Calculated properties

Crystal & Symmetry & Functional & Energy of mixing from Ba2CdAs2 and Ba2CdP2 in the Ibam structure [meV/atom] \\
\hline
Ba2CdAsP & Ima2 & r²SCAN & 1.935 \\